First-principles data

Q: What does r2SCAN+rVV10 give for a (100)-oriented surface of CoAsTe in P2_1/c (spin-unpolarized)?
A: The work function is 4.75 eV.

Task: estimate the r2SCAN result for a (20-25)-oriented surface of Ti3ON in R-3.
Answer: work function 2.88 eV

Q: What does r2SCAN give for a (111)-oriented surface of ZrNb9 in P4/m?
A: The work function is 3.96 eV.

Q: What does r2SCAN give for a (20-1)-oriented surface of PtGaIrTeS2 in P2_1?
A: The work function is 5.14 eV.

Q: What does r2SCAN give for a (310)-oriented surface of MgIn in I4_1/a?
A: The work function is 3.90 eV.

Task: estimate the r2SCAN result for a (01-11)-oriented surface of Mn2Ru4N in P-3m1.
Answer: work function 4.47 eV

Task: estimate the r2SCAN result for a (10-14)-oriented surface of Hf3TaBe4Ge4 in P-3m1.
Answer: work function 4.46 eV

Q: What does r2SCAN give for a (001)-oriented surface of ScTi4C4O in I4/m?
A: The work function is 3.80 eV.

Q: What does r2SCAN give for a (110)-oriented surface of Fe2Rh in I4/mmm?
A: The work function is 4.67 eV.

Q: What does r2SCAN give for the (0001) surface of Y2NBr2 in P-3m1?
A: The work function is 4.11 eV.

Q: What does r2SCAN give for the (10-11) surface of Rh3Sn2Si in P-62m?
A: The work function is 4.57 eV.

Task: estimate the PBEsol result for a (11-21)-oriented surface of C40 niobium disilicide.
Answer: work function 4.37 eV
In experiments on NbSi2 (P6222), the work function is 4.19 eV (298 K).

Task: estimate the r2SCAN result for a (20-23)-oriented surface of Ca6CBi2 in P-3m1.
Answer: work function 2.95 eV

Task: estimate the r2SCAN result for a (211)-oriented surface of CaPd3O4 in Pm-3n.
Answer: work function 4.87 eV

Q: What does r2SCAN give for the (110) surface of HoAu in Cmcm?
A: The work function is 3.85 eV.

Task: estimate the r2SCAN result for a (11-22)-oriented surface of chromium diboride (CrB2) in P6_3/mmc (spin-unpolarized).
Answer: work function 4.25 eV
When CrB2 (P6/mmm) is measured, the work function is 3.18 eV (extrapolated to 0 K from linear high-temperature dependence).

Task: estimate the r2SCAN result for a (111)-oriented surface of Sm5Ir3 in P4/ncc.
Answer: work function 2.76 eV

Task: estimate the PBEsol result for a (201)-oriented surface of Ta6AlSn in Pm-3.
Answer: work function 4.25 eV

Task: estimate the r2SCAN result for a (101)-oriented surface of ErFeC in P4_2/mmc.
Answer: work function 3.07 eV

Q: What does r2SCAN give for the (310) surface of Ni3Ge4 in C2/m (no spin)?
A: The work function is 4.57 eV.

Q: What does r2SCAN give for a (111)-oriented surface of ordered Hg0.5Cd0.5In in P4/mmm?
A: The work function is 3.96 eV.

Q: What does r2SCAN give for a (10-12)-oriented surface of scandium monoselenide (ScSe) in P6_3/mmc?
A: The work function is 3.03 eV.

Q: What does r2SCAN give for the (112) surface of LaMg12 in I4/mmm?
A: The work function is 3.47 eV.

Q: What does r2SCAN give for a (11-21)-oriented surface of BaRu3Ge2 in P6/mmm?
A: The work function is 3.67 eV.

Q: What does r2SCAN give for a (110)-oriented surface of Ti2WB4 in Imm2?
A: The work function is 4.33 eV.

Q: What does r2SCAN give for a (0001)-oriented surface of Mn3Sn2S2 in R-3m?
A: The work function is 4.69 eV.

Task: estimate the r2SCAN+rVV10 result for a (010)-oriented surface of niobium(IV) oxide (NbO2) in P2_1/c.
Answer: work function 4.70 eV

Q: What does r2SCAN give for a (211)-oriented surface of TmFe4Si2 in Pnnm?
A: The work function is 4.08 eV.

Task: estimate the PBEsol result for a (210)-oriented surface of CaCu2Al in Pna2_1.
Answer: work function 3.44 eV

Q: What does r2SCAN give for a (001)-oriented surface of dicobalt boride (Co2B) in I4/mcm?
A: The work function is 5.15 eV.

Task: estimate the r2SCAN result for a (211)-oriented surface of Ta2NbRu3 in Pmma.
Answer: work function 4.35 eV

Q: What does r2SCAN give for a (40-1)-oriented surface of NiCu4Al5 in C2/m (spin-unpolarized)?
A: The work function is 4.51 eV.